Simulation summary

formula, symmetry, functional, mean atomic volume [Å3/atom]
tetragonal Ag2BeGeTe4, I-42m, DFT (r2SCAN), 28.9
tetragonal BiHf4Zn4Sb3, I4mm, hybrid DFT (HSE06), 21.5